Calculated properties

| formula | case | method | remark | stable charge state across the a-In3GaZn2O8 band gap [e] |
|---|---|---|---|---|
| Al_In near the a-Al2O3/a-In3GaZn2O8 interface | depth in a-In3GaZn2O8 = 2.3 Å, relative to interface 1 | TASK | one site in one model; shallow levels aren't counted | 0.00 |